First-principles data

Sc4Zn3CdSn4 (Imm2) by PBEsol → mean separation ⟨d⟩ between cadmium and its 3 closest neighbors 2.731 angstrom